At the r2SCAN+rVV10 level, CdCl2(0001) grown on ZnO(0001)B, lattice match 2 shows a work of separation of 0.404 J/m² and a shortest distance across of 2.36 Å.
At the r2SCAN meta-GGA level, the Si0.7Y0.3O1.85–GaN interface (remark: a learned potential made the glass) shows an insulator density of 3.13 g/cm³ and an insulator's optical permittivity of 2.60.
According to r2SCAN+rVV10 with HSE06 band edges, P63mc CdS(11-20) on P-1 Te3SeO8(001) has a valence offset (film less substrate) of 0.932 eV and a conduction offset (film less substrate) of -0.793 eV.
According to r2SCAN+rVV10, Sn(110) grown on Y3Ge5(011), lattice match 3 has a work of separation of 1.30 J/m², a shortest distance across of 2.71 Å and a contact potential of 0.0795 eV.
At the r2SCAN+rVV10 level, Co2MnSn(110) grown on Co2MnGa(110) shows a work of separation of 4.51 J/m², a shortest distance across of 2.46 Å and a contact potential of -0.244 eV.
According to r2SCAN+rVV10 with HSE06 band edges, Ba2PbO4(001) on top of monoclinic Ga2O3(100) has a valence offset (film less substrate) of 0.899 eV and a conduction offset (film less substrate) of -0.859 eV.
At the r2SCAN+rVV10 with HSE06 band edges level, a MgAg(100)/SrY2O4(001) stack (remark: this method failed a lab check: a barrier's change between two metals on one substrate) shows an electron barrier of 0.625 eV and a hole barrier of 4.68 eV.
At the r2SCAN+rVV10 level, Cmcm CaTi2O4(021) on Fm-3m TiC(100) shows a work of separation of 2.90 J/m², a shortest distance across of 2.18 Å and a contact potential of -0.738 eV.
According to r2SCAN+rVV10, TlSbTe2(0001) grown on Cd2GeAs4(100) has a work of separation of 0.543 J/m², a shortest distance across of 2.90 Å and an interface dipole of -1.19 eV.
According to r2SCAN meta-GGA, X1-lanthanum oxyorthosilicate has a volume of 15 Å³/atom.
According to DFT (PBEsol), YSc3O6 (space group Ia-3) has a bulk modulus of 173 GPa.
According to r2SCAN+rVV10, PbTe(100) grown on BaHfN2(001) has a work of separation of 0.622 J/m², a shortest distance across of 2.24 Å and an interface dipole of 1.78 eV.